First-principles data

## bare W(110), reaction MoCl5 → MoCl4* + Cl* at a full inhibitor layer of 1,2-ethanedithiol (bound by ethanedithiol → C2H5S2* + ½ H2; 3.4 per nm²), less one molecule per cell,, 1.48 nm² cell, gas at 10 Pa
transition-state theory on rev-vdW-DF2//r²SCAN+rVV10 results
remark: not checked against measurements; an unconfirmed saddle; other bonds change too; the inhibitors move aside, over an unknown barrier; the product can fall back, so it assumes a further step that takes 1 s; with estimated vibrations
common logarithm of the net per-site reaction rate in s⁻¹ at 250 °C, competition from other reactions ignored: 3.6
common logarithm of the net per-site reaction rate in s⁻¹ at 400 °C, competition from other reactions ignored: 3.0
common logarithm of the net per-site reaction rate in s⁻¹ at 550 °C, competition from other reactions ignored: 2.7

## clean ruthenium (0001) surface, reaction TiBr4 → TiBr3* + Br* at a full inhibitor layer of aniline (bound by aniline → C6H6N* + ½ H2; 1.9 per nm²), less one molecule per cell,, 1.57 nm² cell, gas at 10 Pa
transition-state theory on r²SCAN+rVV10 results
remark: not checked against measurements; from a constrained structure, not a true saddle; other bonds change too; with estimated vibrations
common logarithm of the net per-site reaction rate in s⁻¹ at 250 °C, competition from other reactions ignored: 4.1
common logarithm of the net per-site reaction rate in s⁻¹ at 400 °C, competition from other reactions ignored: 4.0
common logarithm of the net per-site reaction rate in s⁻¹ at 550 °C, competition from other reactions ignored: 4.0

## amorphous MoO3 with 4.1 OH per nm² (a model of molybdenum's native oxide), reaction Ru(tmm)(CO)3 → Ru(tmm)(CO)2* + CO (Ru(tmm)(CO)3 = tricarbonyl(trimethylenemethane)ruthenium) at a full inhibitor layer of butylphosphonic acid (bound by BuPO3H2 + OH* → PC4H10O3* + H2O; 3.4 per nm²), less one molecule per cell,, 1.46 nm² cell, gas at 10 Pa
transition-state theory on HSE06-D3(BJ)//r²SCAN+rVV10 results
remark: not checked against measurements; a structure isn't fully relaxed; from a constrained structure, not a true saddle; one patch of a glass that a learned potential made; the reference layer relaxed to a lower form; with estimated vibrations
common logarithm of the net per-site reaction rate in s⁻¹ at 150 °C, competition from other reactions ignored: -22.9
common logarithm of the net per-site reaction rate in s⁻¹ at 250 °C, competition from other reactions ignored: -18.5
common logarithm of the net per-site reaction rate in s⁻¹ at 350 °C, competition from other reactions ignored: -15.4

## amorphous SiO2 with 4.1 OH per nm², carrying the product of O-H* + Mo(MeCp)(CO)2(NO) → O-Mo(CO)2(NO)* + MeCpH, reaction Mo(CO)2(NO)* + H2 → Mo(CO)(NO)(H2)* + CO, 1.45 nm² cell, gas at 10 Pa
transition-state theory on HSE06-D3(BJ)//r²SCAN+rVV10 results
remark: not checked against measurements; one patch of a glass that a learned potential made; the saddle may be that of another motion; the slab has a lower form
common logarithm of the net per-site reaction rate in s⁻¹ at 150 °C, competition from other reactions ignored: -11.6
common logarithm of the net per-site reaction rate in s⁻¹ at 250 °C, competition from other reactions ignored: -8.7
common logarithm of the net per-site reaction rate in s⁻¹ at 350 °C, competition from other reactions ignored: -6.8
common logarithm of the net per-site reaction rate in s⁻¹ at 450 °C, competition from other reactions ignored: -5.4

## bare TiN(100), reaction Ru(cymene)(chd) → Ru(cymene)* + chd* (Ru(cymene)(chd) = (1,3-cyclohexadiene)(p-cymene)ruthenium) at a full inhibitor layer of bis(dimethylamino)dimethylsilane (bound by SiMe2(NMe2)2 → SiC4H12N* + C2H6N*; 1.1 per nm²), 1.78 nm² cell, gas at 10 Pa
transition-state theory on rev-vdW-DF2//r²SCAN+rVV10 results
remark: not checked against measurements; a by-product's leaving isn't counted; a spectator ligand has slipped on or left its metal; an unconfirmed saddle; other bonds change too; the product can fall back, so it assumes a further step that takes 1 s; with estimated vibrations
common logarithm of the net per-site reaction rate in s⁻¹ at 150 °C, competition from other reactions ignored: -22.9
common logarithm of the net per-site reaction rate in s⁻¹ at 250 °C, competition from other reactions ignored: -19.2
common logarithm of the net per-site reaction rate in s⁻¹ at 350 °C, competition from other reactions ignored: -17.9

## amorphous HfO2 surface bearing 6.7 OH groups per nm², reaction Hf(NMe2)4 → HfC8H24N4(H)* (in which the surface's O-H bond parts, with what it took from the surface in brackets; Hf(NMe2)4 = tetrakis(dimethylamido)hafnium) at a full inhibitor layer of (dimethylamino)dimethyl(3,3,3-trifluoropropyl)silane (bound by SiMe2(C2H4CF3)(NMe2) + H* → SiC5H10F3* + C2H7N; 1.7 per nm²), 1.19 nm² cell, gas at 10 Pa
transition-state theory on rev-vdW-DF2//r²SCAN+rVV10 results
remark: not checked against measurements; a product has no bond to the surface, and might desorb; one patch of a glass that a learned potential made; the product can fall back, so it assumes a further step that takes 1 s; with estimated vibrations
common logarithm of the net per-site reaction rate in s⁻¹ at 150 °C, competition from other reactions ignored: -21.3
common logarithm of the net per-site reaction rate in s⁻¹ at 250 °C, competition from other reactions ignored: -21.2
common logarithm of the net per-site reaction rate in s⁻¹ at 350 °C, competition from other reactions ignored: -21.1

## a-Si3N4 with 4.3 NH2/nm² and 4.3 NH/nm², reaction [C8H17O3P]H* + Ru(EtCp)2 → [C8H17O3P]Ru(EtCp)* + EtCpH (Ru(EtCp)2 = bis(ethylcyclopentadienyl)ruthenium) at a full inhibitor layer of octylphosphonic acid (bound by OctPO3H2 + NH2* → PC8H18O3* + NH3; 4.3 per nm²), less one molecule per cell,, 1.16 nm² cell, gas at 10 Pa
transition-state theory on HSE06-D3(BJ)//r²SCAN+rVV10 results
remark: not checked against measurements; from a constrained structure, not a true saddle; its edge-sharing tetrahedra may be unusually reactive; one patch of a glass that a learned potential made; the product can fall back, so it assumes a further step that takes 1 s; the reference layer relaxed to a lower form; the separated products may be too high; the slab has a lower form; with estimated vibrations
common logarithm of the net per-site reaction rate in s⁻¹ at 150 °C, competition from other reactions ignored: -29.9
common logarithm of the net per-site reaction rate in s⁻¹ at 250 °C, competition from other reactions ignored: -23.8
common logarithm of the net per-site reaction rate in s⁻¹ at 350 °C, competition from other reactions ignored: -19.3

## clean copper (111) surface, reaction CoCp(CO)2 → C7H4CoO2* + H* (by C-H scission; CoCp(CO)2 = dicarbonyl(cyclopentadienyl)cobalt), 0.88 nm² cell, gas at 10 Pa
transition-state theory on optB88-vdW//r²SCAN+rVV10 results
remark: r2SCAN+rVV10 missed its lab check on sticking probabilities; a structure isn't fully relaxed; assumes that the H is carried off
common logarithm of the net per-site reaction rate in s⁻¹ at 150 °C, competition from other reactions ignored: -4.5
common logarithm of the net per-site reaction rate in s⁻¹ at 250 °C, competition from other reactions ignored: -3.8
common logarithm of the net per-site reaction rate in s⁻¹ at 350 °C, competition from other reactions ignored: -3.2
common logarithm of the net per-site reaction rate in s⁻¹ at 450 °C, competition from other reactions ignored: -2.8

## hydroxylated monoclinic ZrO2(-111), with 4.5 bridging OH per nm², carrying the product of O-H* + Mo(NtBu)2(NMe2)2 → O-Mo(NtBu)2(NMe2)* + HNMe2, reaction Mo(NtBu)2(NMe2)* + H2 → MoH(NtBu)(NHtBu)(NMe2)*, 1.33 nm² cell, gas at 10 Pa
transition-state theory on ωB97M-V//r²SCAN+rVV10 results
remark: not checked against measurements; the product can fall back, so it assumes a further step that takes 1 s; with estimated vibrations
common logarithm of the net per-site reaction rate in s⁻¹ at 150 °C, competition from other reactions ignored: -19.5
common logarithm of the net per-site reaction rate in s⁻¹ at 250 °C, competition from other reactions ignored: -15.3
common logarithm of the net per-site reaction rate in s⁻¹ at 350 °C, competition from other reactions ignored: -13.4
common logarithm of the net per-site reaction rate in s⁻¹ at 450 °C, competition from other reactions ignored: -13.1

## amorphous Al2O3 surface bearing 7.2 OH groups per nm², reaction O-H* + HfCl4 → O-HfCl3* + HCl at a full inhibitor layer of bis(dimethylamino)dimethylsilane (bound by SiMe2(NMe2)2 + H* → SiC4H12N* + C2H7N; 1.8 per nm²), 1.11 nm² cell, gas at 10 Pa
transition-state theory on optB88-vdW//r²SCAN+rVV10 results
remark: not checked against measurements; a lower path may exist; from a constrained structure, not a true saddle; one patch of a glass that a learned potential made; the separated products may be too high; the slab has a lower form; the top may be a constrained point on the way into the layer; with estimated vibrations
common logarithm of the net per-site reaction rate in s⁻¹ at 150 °C, competition from other reactions ignored: 1.3

## H/Si(110) (1 H on each first-layer Si), reaction Si-H* + GeCl4 → Si-GeCl3* + HCl, 1.25 nm² cell, gas at 10 Pa
transition-state theory on optB88-vdW//r²SCAN+rVV10 results
remark: r2SCAN+rVV10 missed its lab check on sticking probabilities; with estimated vibrations
common logarithm of the net per-site reaction rate in s⁻¹ at 150 °C, competition from other reactions ignored: -21.5
common logarithm of the net per-site reaction rate in s⁻¹ at 250 °C, competition from other reactions ignored: -17.4
common logarithm of the net per-site reaction rate in s⁻¹ at 350 °C, competition from other reactions ignored: -14.5
common logarithm of the net per-site reaction rate in s⁻¹ at 450 °C, competition from other reactions ignored: -12.4

## (0001)-oriented hexagonal La2O3 with a hydroxyl-terminated surface carrying 10.0 OH sites per nm², reaction O-H* + RuO4 → O-RuO3(OH)*, 1.20 nm² cell, gas at 10 Pa
transition-state theory on rev-vdW-DF2//r²SCAN+rVV10 results
remark: this method missed its lab check on sticking probabilities; an electron probably moves on adsorption; its electronic state is in doubt; the product can fall back, so it assumes a further step that takes 1 s; the slab has a lower form; the surface has many forms, and lower ones may exist; with estimated vibrations
common logarithm of the net per-site reaction rate in s⁻¹ at 150 °C, competition from other reactions ignored: -8.5
common logarithm of the net per-site reaction rate in s⁻¹ at 250 °C, competition from other reactions ignored: -9.5
common logarithm of the net per-site reaction rate in s⁻¹ at 350 °C, competition from other reactions ignored: -10.1
common logarithm of the net per-site reaction rate in s⁻¹ at 450 °C, competition from other reactions ignored: -10.5

## wurtzite-phase ZnO(0001) hydroxylated to a coverage of 5.6 bridge-bonded OH per nm², reaction C3H9OSi* + H* → C3H10OSi at a full inhibitor layer of (dimethylamino)trimethylsilane (bound by SiMe3(NMe2) + H* → SiC3H9* + C2H7N; 2.8 per nm²), 1.44 nm² cell
transition-state theory on optB88-vdW//r²SCAN+rVV10 results
remark: r2SCAN+rVV10 missed its lab check on layers' densities and losses; the polar slab has an unscreened field; the saddle may be that of another motion
common logarithm of the net per-site reaction rate in s⁻¹ at 150 °C, competition from other reactions ignored: -12.4
common logarithm of the net per-site reaction rate in s⁻¹ at 250 °C, competition from other reactions ignored: -6.5
common logarithm of the net per-site reaction rate in s⁻¹ at 350 °C, competition from other reactions ignored: -2.6
common logarithm of the net per-site reaction rate in s⁻¹ at 450 °C, competition from other reactions ignored: 0.2

## bare Ir(111), reaction HfCl4 → HfCl3* + Cl* at a full inhibitor layer of aniline (bound by aniline → aniline*; 1.3 per nm²), 1.59 nm² cell, gas at 10 Pa
transition-state theory on rev-vdW-DF2//r²SCAN+rVV10 results
remark: not checked against measurements; the product can fall back, so it assumes a further step that takes 1 s; with estimated vibrations
common logarithm of the net per-site reaction rate in s⁻¹ at 150 °C, competition from other reactions ignored: 0.3
common logarithm of the net per-site reaction rate in s⁻¹ at 250 °C, competition from other reactions ignored: 0.4
common logarithm of the net per-site reaction rate in s⁻¹ at 350 °C, competition from other reactions ignored: 0.4

## clean molybdenum (110) surface, reaction Ta(NtBu)(NMe2)3 → Ta(NtBu)(NMe2)2* + NMe2* (Ta(NtBu)(NMe2)3 = (tert-butylimido)tris(dimethylamido)tantalum) at a full inhibitor layer of butanethiol (bound by BuSH → C4H9S* + ½ H2; 5.9 per nm²), 1.54 nm² cell, gas at 10 Pa
transition-state theory on r²SCAN+rVV10 results
remark: not checked against measurements; from a constrained structure, not a true saddle; the final products' energy is unknown; with estimated vibrations
common logarithm of the net per-site reaction rate in s⁻¹ at 150 °C, competition from other reactions ignored: -95.7
common logarithm of the net per-site reaction rate in s⁻¹ at 250 °C, competition from other reactions ignored: -78.6
common logarithm of the net per-site reaction rate in s⁻¹ at 350 °C, competition from other reactions ignored: -67.0

## clean cobalt (0001) surface, reaction CoCp(CO)2 → Co(C5H5)(CO)* + CO* (CoCp(CO)2 = dicarbonyl(cyclopentadienyl)cobalt), 0.84 nm² cell, gas at 10 Pa
transition-state theory on optB88-vdW//r²SCAN+rVV10 results
remark: r2SCAN+rVV10 missed its lab check on sticking probabilities; with estimated vibrations
common logarithm of the net per-site reaction rate in s⁻¹ at 150 °C, competition from other reactions ignored: 4.2
common logarithm of the net per-site reaction rate in s⁻¹ at 250 °C, competition from other reactions ignored: 4.0
common logarithm of the net per-site reaction rate in s⁻¹ at 350 °C, competition from other reactions ignored: 3.6
common logarithm of the net per-site reaction rate in s⁻¹ at 450 °C, competition from other reactions ignored: 3.2

## Ge(100)-(2×1) with two H per dimer, one on each dimer atom, reaction Ge-H* + MoOCl4 → Ge-Cl* + MoHOCl3, 1.28 nm² cell, gas at 10 Pa
transition-state theory on rev-vdW-DF2//r²SCAN+rVV10 results
remark: this method missed its lab check on sticking probabilities; an electron probably moves on adsorption
common logarithm of the net per-site reaction rate in s⁻¹ at 150 °C, competition from other reactions ignored: 0.6
common logarithm of the net per-site reaction rate in s⁻¹ at 250 °C, competition from other reactions ignored: 0.4
common logarithm of the net per-site reaction rate in s⁻¹ at 350 °C, competition from other reactions ignored: 0.4
common logarithm of the net per-site reaction rate in s⁻¹ at 450 °C, competition from other reactions ignored: 0.3

## amorphous Ta2O5 with 4.7 OH per nm², carrying the product of O-H* + MoOF4 → O-MoOF3* + HF, reaction MoOF3* + H2 → MoHOF2* + HF, 1.27 nm² cell, gas at 10 Pa
transition-state theory on optB88-vdW//r²SCAN+rVV10 results
remark: not checked against measurements; an unconfirmed saddle; one patch of a glass that a learned potential made; the precursor's own reaction is doubtful; the slab has a lower form; with estimated vibrations
common logarithm of the net per-site reaction rate in s⁻¹ at 150 °C, competition from other reactions ignored: -13.4
common logarithm of the net per-site reaction rate in s⁻¹ at 250 °C, competition from other reactions ignored: -9.9
common logarithm of the net per-site reaction rate in s⁻¹ at 350 °C, competition from other reactions ignored: -7.7
common logarithm of the net per-site reaction rate in s⁻¹ at 450 °C, competition from other reactions ignored: -6.2

## Si0.5Ge0.5(100) with Si–Ge dimers each carrying OH on the Si and H on the Ge, the OH alternating sides along the row, reaction Ge-H* + Ru(tmm)(CO)3 → Ge-Ru(CO)3(tmm·H)* (Ru(tmm)(CO)3 = tricarbonyl(trimethylenemethane)ruthenium) at a full inhibitor layer of (dimethylamino)trimethylsilane (bound by SiMe3(NMe2) + H* → SiC3H9* + C2H7N; 3.3 per nm²), less one molecule per cell,, 1.22 nm² cell, gas at 10 Pa
transition-state theory on rev-vdW-DF2//r²SCAN+rVV10 results
remark: not checked against measurements; from a constrained structure, not a true saddle; one random arrangement of the alloy; the product can fall back, so it assumes a further step that takes 1 s; with estimated vibrations
common logarithm of the net per-site reaction rate in s⁻¹ at 150 °C, competition from other reactions ignored: -28.1
common logarithm of the net per-site reaction rate in s⁻¹ at 250 °C, competition from other reactions ignored: -25.5
common logarithm of the net per-site reaction rate in s⁻¹ at 350 °C, competition from other reactions ignored: -23.7

## clean platinum (111) surface, reaction Hf(MeCp)2Me(OMe) → Hf(MeCp)2(OMe)* + Me* (Hf(MeCp)2Me(OMe) = methoxo(methyl)bis(methylcyclopentadienyl)hafnium), 1.07 nm² cell, gas at 10 Pa
transition-state theory on optB88-vdW//r²SCAN+rVV10 results
remark: r2SCAN+rVV10 missed its lab check on sticking probabilities; a higher saddle may lie on the way; an approximate top, which may be no true saddle; its electronic state is in doubt; the saddle may be that of another motion; with estimated vibrations
common logarithm of the net per-site reaction rate in s⁻¹ at 150 °C, competition from other reactions ignored: 4.1
common logarithm of the net per-site reaction rate in s⁻¹ at 250 °C, competition from other reactions ignored: 4.1
common logarithm of the net per-site reaction rate in s⁻¹ at 350 °C, competition from other reactions ignored: 4.0
common logarithm of the net per-site reaction rate in s⁻¹ at 450 °C, competition from other reactions ignored: 4.0

## bare C54-phase TiSi2(001), reaction Hf(NMe2)4 → C8H23HfN4* + H* (by C-H scission; Hf(NMe2)4 = tetrakis(dimethylamido)hafnium) at a full inhibitor layer of butylphosphonic acid (bound by BuPO3H2 → PC4H10O3* + H*; 3.8 per nm²), less one molecule per cell,, 1.57 nm² cell, gas at 10 Pa
transition-state theory on r²SCAN+rVV10 results
remark: not checked against measurements; assumes that the H is carried off; the slab has a lower form; with estimated vibrations
common logarithm of the net per-site reaction rate in s⁻¹ at 150 °C, competition from other reactions ignored: -8.0
common logarithm of the net per-site reaction rate in s⁻¹ at 250 °C, competition from other reactions ignored: -7.9
common logarithm of the net per-site reaction rate in s⁻¹ at 350 °C, competition from other reactions ignored: -7.7

## clean c-TaN(100), distorted, reaction Mo(PhEt)2 → C16H19Mo* + H* (by C-H scission, with the H going to the surface's N; Mo(PhEt)2 = bis(ethylbenzene)molybdenum), 1.54 nm² cell, gas at 10 Pa
transition-state theory on rev-vdW-DF2//r²SCAN+rVV10 results
remark: this method missed its lab check on sticking probabilities; a higher saddle may lie on the way; a structure isn't fully relaxed; its electronic state is in doubt; the adsorbed molecule has a nearly broken bond; the ideal slab's distortion is peculiar to this cell; the product can fall back, so it assumes a further step that takes 1 s; with estimated vibrations
common logarithm of the net per-site reaction rate in s⁻¹ at 150 °C, competition from other reactions ignored: -0.7
common logarithm of the net per-site reaction rate in s⁻¹ at 250 °C, competition from other reactions ignored: -3.4
common logarithm of the net per-site reaction rate in s⁻¹ at 350 °C, competition from other reactions ignored: -5.2
common logarithm of the net per-site reaction rate in s⁻¹ at 450 °C, competition from other reactions ignored: -6.4